a-Si2N2O with coverages of 1.7 nm⁻² for NH2, 3.4 nm⁻² for OH and 3.4 nm⁻² for NH, etch step (*N)(*O)2Si(NH2) + HF(g) → (*O)2SiF(NH2) + *NH (HF breaking the Si-N back bond, with a neighbouring group of the surface as the proton's relay), at the Si that starts bonded to O at 1.63, O at 1.64, N at 1.71 and N at 1.72 Å, whose 1.72 Å bond breaks, 1.18 nm² cell by r2SCAN+rVV10 (remark: one patch of a glass that a learned potential made; one site of one small amorphous model; the saddle covers only part of the step; the surface is metastable, as it has a lower form) => ΔE_ZPE, adsorbed reactant to TS -0.11 eV, ΔZPE (separated reactants → TS) -0.02 eV
added fluorine atom in amorphous Al60Ti40, in one cell, at the most stable site, with nearby atoms Ti 2.05, Ti 2.05, Ti 2.08, Ti 2.12 Å away, without zero-point energy by RPBE on rescaled r2SCAN geometries (remark: not checked against measurements; a learned potential made the glass) => ΔE_sol per atom from F2(g) at the lowest-energy site -3.03 eV
amorphous In-Ga-Zn oxide (In:Ga:Zn = 3:2:1), O atom (bonded to 2 In and 2 Ga at 1.88 to 2.45 Å), defect-free, quenched sample 4 by HSE06 on r2SCAN geometries (remark: such values missed their lab check; a learned potential made the glass) => oxygen-17 quadrupolar coupling C_Q 2.72 MHz
RhSi (Pnma, no. 62), K dopant on a Rh site by r²SCAN (remark: not checked against measurements) => solution energy of K relative to bulk K and bulk Rh 6.04 eV
otherwise adsorbate-free Ge(001)-(2×1), reaction SbH* → Sb* + H* (decomposition of an adsorbed fragment; the group's H moves to a surface Ge atom that is three or more bonds from its site) bridging neighbouring atoms of two dimers in one row (Ge and Ge), 2.56 nm² cell by r2SCAN+rVV10 => H-Ge bond length of the newly formed bond in the product 1.55 angstrom
hexagonal La2O3, Co dopant on a La site, net spin 4 μB at charge 0 and 3 μB at charge -1 by DD-r2SCAN + one-dimensional multiphonon theory with HSE06 coupling (remark: depends on where the coupling is taken; such values missed their lab check badly, and real capture can be far faster) => direct MPE electron capture cross section at 300 K (initial charge 0) 2.4e-24 cm²
AlTi (P4/mmm, no. 123), L10 structure, in biaxial tension in (100), equal strains in the plane, free along its normal by r²SCAN => initial slope of the equibiaxial stress–strain curve 192 GPa
gaseous HfCpBr, name: bromo(cyclopentadienyl)hafnium by binary-encounter-Bethe (BEB) theory on G0W0 levels//ωB97X-D3(BJ) (remark: not checked against measurements; a ground state's spin is unsure; spin-contaminated) => Maxwellian-averaged ionization rate coefficient at an electron temperature of 2 eV 2.2e-15 m³/s, Maxwellian-averaged ionization rate coefficient at an electron temperature of 3 eV 1.1e-14 m³/s, Maxwellian-averaged ionization rate coefficient at an electron temperature of 5 eV 4.9e-14 m³/s, Maxwellian-averaged ionization rate coefficient at an electron temperature of 10 eV 1.9e-13 m³/s
an extra Na atom in amorphous Cu50Zr50, relaxed from the largest voids, mean over sites by r²SCAN (remark: not checked against measurements; a learned potential made the glass) => insertion energy relative to bulk Na 1.90 eV, E_sol(TS) of the lowest-barrier hop, ref. bulk Na 3.01 eV
β-Si3N4(0001) surface terminated with 6.0 NH2 and 6.0 NH per nm², band of the wag of NH2 bonded to Hf and Si (mixed with the rock of NH2 bonded to Si; the 3rd highest in wavenumber of 4 such; one mode per cell) at the reacting site after the step N-H* + HfBr4 → N-HfBr3* + HBr, 1.5 nm² cell by rev-vdW-DF2 (remark: such values missed their lab check in r2SCAN+rVV10; the product may have lower forms) => harm. freq. 876 cm⁻¹
SiH2CH3 adsorbed on Si-terminated CoSi2(111) precovered with 3.4 (EtCp) per nm², 1.49 nm² cell by r2SCAN+rVV10//rev-vdW-DF2 (remark: the same calculation in rev-vdW-DF2 missed its lab check on clean surfaces; the layer has a lower arrangement that the search missed; the clean surface's cell may differ in width) => adsorption energy penalty vs. the clean surface (positive = weaker binding) 0.41 eV
CH3 on the Ru(10-15) surface at a trimethylenemethane precoverage of 2.2 nm⁻², 1.35 nm² cell, tmm: trimethylenemethane by rev-vdW-DF2 (remark: this method missed its lab check on clean surfaces; the layer rearranges into a lower form than its reference; the layer has a lower arrangement that the search missed; the search may have missed a lower arrangement of the layer) => ΔE_ads (negative for stable adsorption) -2.44 eV, adsorption energy penalty vs. the clean surface (positive = weaker binding) 0.19 eV
the aqueous cleavage of the Si-N bond of Si(OH)3-NH2 (a cluster model of silicon nitride) by HF2⁻, no further explicit waters, etchant at 1 mol/L, associative path by DLPNO-CCSD(T)/CBS//B3LYP-D4 plus ωB97M-V/SMD solvation (remark: this method missed its lab check; the change with temperature is unreliable; with so few waters the barrier may be far off; ωB97M-V's Si-N barriers are far below those from measured etch rates) => log10(k_Eyring/s⁻¹) per bond at 80 °C with 1 mol/L etchant 5.7
hydroxylated monoclinic HfO2(-111), with 2.3 terminal OH and 2.3 bridging OH per nm², Zr atom (in C4H12N2Zr; bonded to 2 N, and to 4 O of the surface) of the adsorbed product of the step O-H* + O-Zr(NMe2)3* → (O)2Zr(NMe2)2* + HNMe2 (earlier: Zr(NMe2)4 binds at O-H and loses NMe2 as HNMe2), coverage 0.76 per nm² by PBEsol ΔSCF on r2SCAN+rVV10 geometries (remark: not checked against measurements; the product may have lower forms; less sure for a transition metal in a compound) => core-level binding-energy shift of Zr 3d5/2 with respect to Zr bonded to 4 N in Zr(NMe2)4 vapor 0.34 eV
surface reaction CH3C(C)OH_ads → CH2C(C)OH_ads + H_ads on single-crystal Ir(100) by r2SCAN+rVV10//rev-vdW-DF2 (remark: not checked against measurements) => reaction energy for separately adsorbed reactants and products -0.10 eV
orthorhombic YF3 (Pnma), interstitial P, with the pure elements as reservoirs by HSE (remark: a lower state may be missing; not checked against measurements) => defect formation energy ΔHD,q (q = -3, EF = EV) 27.92 eV, defect formation energy ΔHD,q (q = -4, EF = EV) 37.72 eV, defect formation energy ΔHD,q (q = -5, EF = EV) 47.73 eV
H:Si(100)-2×1 with both atoms of every dimer singly terminated, reaction Si-H* + Ta(NtBu)(NEt2)3 → Si-Ta(NtBu)(NEt2)2* + HNEt2 (ligand exchange on a hydrogen-ended surface), 1.18 nm² cell by r2SCAN+rVV10 => length of the newly formed Ta–Si bond in the product 2.71 angstrom
amorphous Al2O3 film on amorphous InGaZn4O7, Zn atom (bonded to 4 O at 1.92 to 2.02 Å; 4.3 Å from the defect's centre; 5.1 Å into the amorphous InGaZn4O7 from the interface) at N on O's site with added H (charge +3; spin moment 1 μB; 5.8 Å into the amorphous InGaZn4O7 from the interface) in a stack by HSE (remark: one small model of the interface; includes a wider rearrangement of the stack; atoms move off their sites) => q_IAO(Zn) in the ground state 1.47 e
nitrogen vacancy near the SiO2/GaN(1-100) interface, 3.3 Å into the GaN from interface 1, total charge +1, reaction: the N vacancy + H2 → 2 H on its cations by HISS + transition-state theory with a kT/h prefactor (remark: one path at one site in one model; not checked against measurements) => log10 kr (s⁻¹, ZPE-corrected, T = 125 °C) -4.9, log10 kr (s⁻¹, ZPE-corrected, T = 400 °C) 2.6
an extra Ir atom in amorphous ZrSiO4, charge 0, mean over cells by r²SCAN (remark: a learned potential made the glass) => QTAIM charge of Ir at the start of migration 0.19 e, net spin moment at the start of migration 1 μB, NN distance of Ir (initial state, IS, of the migration path) 1.99 angstrom, E_strain of the glass (initial state of migration) 1.86 eV
MgZnO2 (Pmc21) with 6.25% of the Mg sites occupied by Ta (1.3×10²¹ cm⁻³), ordered alloy, periodic array of neutral dopants, at the undoped r2SCAN lattice, site symmetry 1, no spin-orbit coupling by LAK on r2SCAN geometries (remark: the same calculation in HSE06 missed its lab check; another form is close in energy, and other methods may prefer it) => computed shift in bandgap energy from the undoped to the doped crystal (host-like band edges) 0.534 eV
wurtzite GaN (P63mc), Fe on Ga's site next to Li on Ga's site, charge -2, Cs symmetry by PBEsol at r2SCAN's lattice => mean Li–N distance (defect Li to 4 N neighbours) 2.032 angstrom
interstitial oxygen near the interface between amorphous SiO2 and amorphous InGaZnO4 in model 2, 4.0 Å into the amorphous InGaZnO4 from interface 2, bonded to 2 In + 1 Zn at charge +1, bonded to 2 In + 1 Zn at charge -2 by HSE (remark: one site in one model; a metastable level; the glass itself may hold the carrier; the defect moves or rebonds away from this site; not converged with the cell's size; its depth differs with its charge; this method missed its lab check) => ε(0/-1) − E_VBM, a-InGaZnO4 2.26 eV, (0/-1) charge transition level below the CBM of amorphous InGaZnO4 0.36 eV, ε(0/-1) − E_VBM, a-SiO2 3.00 eV, (0/-1) charge transition level below the CBM of amorphous SiO2 4.47 eV
the reaction Al(N(CH3)2)3* → Al(N(CH3)2)2* + N(CH3)2* on Al-terminated θ-CuAl2(001) precovered with 2.2 hfac per nm², 1.83 nm² cell, hfac: hexafluoroacetylacetonate by r2SCAN+rVV10//rev-vdW-DF2 (remark: the same calculation in rev-vdW-DF2 missed its lab check on clean surfaces' barriers; the layer has a lower arrangement that the search missed; the surface itself rearranges; the layer rearranges into a higher form than its reference, and a lower one may exist; the search may have missed a lower arrangement of the layer) => Ea,app (from the gas-phase reactant) -0.08 eV
TiCl4/Al3Ti(110) (Al termination, C2H5 precoverage 5.7 nm⁻²), 1.4 nm² cell by r2SCAN+rVV10//rev-vdW-DF2 (remark: the same calculation in rev-vdW-DF2 missed its lab check on clean surfaces; it binds differently on the clean surface) => adsorption energy penalty vs. the clean surface (positive = weaker binding) 2.08 eV
hexagonal wurtzite AlN containing yttrium on 16.7% of cation sites, arranged as whole columns along [0001], stress-free, Al40Y8N48 cell, uniform polarization reversal through the layered hexagonal structure by r²SCAN => spontaneous polarisation along c, taken as half the switched charge 118.4 μC/cm2
an O vacancy with added NH near the interface of amorphous HfO2 on amorphous In2O3, 0.0 Å into the amorphous HfO2 from interface 1 by TASK (remark: one site in one model; one charge is only metastable; the glass itself may hold the carrier; the passivant doesn't stay bonded at the defect; the defect moves or rebonds away from this site; includes a wider rearrangement of the stack; its depth differs with its charge; the same calculation in HSE06 missed its lab check) => ε(+6/+5) − E_VBM, a-In2O3 -0.05 eV
gaseous Ru(C6H6)(cod), name: (benzene)(1,5-cyclooctadiene)ruthenium by binary-encounter-Bethe (BEB) theory on Hartree-Fock orbitals with an ωB97M-V threshold (remark: not checked against measurements) => Maxwellian-averaged ionization rate coefficient at an electron temperature of 2 eV 2.3e-15 m³/s
unsupported (001) nanosheet comprising 6 cationic layers of orthorhombic Pca21-HfO2, polar axis c, 1×2 cell, with 2 × (OH⁻ added on the positive face and H⁺ added on the negative face), doped with 1 Mg for Hf and 1 O vacancy per 52 Å² cell, dopants in the middle layers by PBEsol on r2SCAN+rVV10 geometries (remark: not checked against measurements; the doped film is only metastable; includes a lasting rearrangement of the host; includes a rearrangement of a face; sensitive to the arrangement of H; its sign can depend on which middle layer the dopants took) => Δ[E_vac(+P face) − E_vac(−P face)] on doping -1.26 eV
aqueous Si(OH)-CH2 at a corner of the cage Si4(CH2)6, whose other corners bear H, before any attack on the bond shown by the dash by B3LYP-D4/C-PCM => distance between the central Si and the leaving C 1.864 angstrom
NiCl2 adsorbed on the NiSi (010) facet terminated by nickel and silicon (b axis shortest, c axis longest) by optB88-vdW//rev-vdW-DF2 (remark: the same calculation in rev-vdW-DF2 missed its lab check on binding energies; some starts fell apart, so it may be short-lived) => Gibbs adsorption energy within the harmonic approximation at 200 °C and 10 Pa -2.39 eV, Gibbs adsorption energy within the harmonic approximation at 300 °C and 10 Pa -2.13 eV, Gibbs adsorption energy within the harmonic approximation at 400 °C and 10 Pa -1.86 eV
monoclinic O2Zr, complex formed by a Mg dopant on a Zr site and a Ta dopant on a Zr site, charge -2, spin 1/2, about C1 symmetry, nucleus: Zr with 7 O at 1.98 to 2.37 Å, 3.87 Å from the atom with the most spin by DD-PBE0 on HSE06 geometries => atomic spin population (Voronoi partitioning) 0.033 electrons